Calculated properties

| Crystal | Case | Theory | Remark | q_Hf (IAO, ground state) [e] |
|---|---|---|---|---|
| m-HfO2(001)/a-SiO2 heterostructure | added Hf atom (bonded to 6 O at 1.98 to 2.22 Å; 1.1 Å into the amorphous SiO2 from the interface) at interstitial Hf (charge 0; 1.1 Å into the amorphous SiO2 from the interface) in a stack | HSE06 | one small model of the interface; includes a wider rearrangement of the stack; atoms move off their sites | 1.61 |
| orthorhombic Hf0.5Zr0.5O2(100) on amorphous SiO2 | Hf atom (bonded to 5 O at 1.94 to 2.32 Å and 1 Zr at 3.38 Å; 1.8 Å from the defect's centre; 1.5 Å into the orthorhombic Hf0.5Zr0.5O2 from the interface) at an O vacancy (charge -2; 1.8 Å into the orthorhombic Hf0.5Zr0.5O2 from the interface) in a stack | HSE06 | one small model of the interface; the alloy is an ordered stand-in | 1.08 |
| HfSiO4-on-silicon system with (001) substrate orientation | Hf atom (bonded to 6 O at 1.94 to 2.31 Å; 3.1 Å into the amorphous HfSiO4 from the interface) in a stack | HSE06 | one small model of the interface | 1.69 |